First-principles data

* a-InGaZnO4 (low density, 5.53 g/cc), O atom (neighbours Ga at 1.82 Å (which has 4 O), Ga at 1.86 Å (4 O), Zn at 2.02 Å (4 O); 2.41 Å from the defect) at an O vacancy (charge +2; the missing O was bonded to 3 Ga and 1 Zn; nearest metals Ga at 2.1 Å, Zn at 2.3 Å, Ga at 2.4 Å, Ga at 2.4 Å and Ga at 3.1 Å), 1 eV broadening, energies calibrated against the measured ZnO peak: r2SCAN with a full core hole (remark: not checked against measurements; a learned potential made the glass) peak cross-section of the O K-edge absorption (the only peak) 1.11 Mb